Calculated properties

K2CuNbSe4 (Fddd)
functional: DFT (PBE)
volume: 30.4 Å³/atom

Y2CdO4 (Fd-3m)
functional: r²SCAN+U
volume: 15.4 Å³/atom

BaSrMn3As4 (Amm2)
functional: r2SCAN meta-GGA
volume: 23.6 Å³/atom

MgBeB2C (Pnma)
functional: DFT (PBE)
volume: 9.0 Å³/atom

MnNbO3 (Im-3)
functional: r2SCAN meta-GGA
volume: 11.5 Å³/atom

UOsSi (P63/mmc)
functional: r2SCAN meta-GGA
volume: 18.3 Å³/atom

CdBrF (Pmmn)
functional: r²SCAN+rVV10
volume: 22.7 Å³/atom

La4Cr3Os3O18 (Cm)
functional: r2SCAN meta-GGA
volume: 12.4 Å³/atom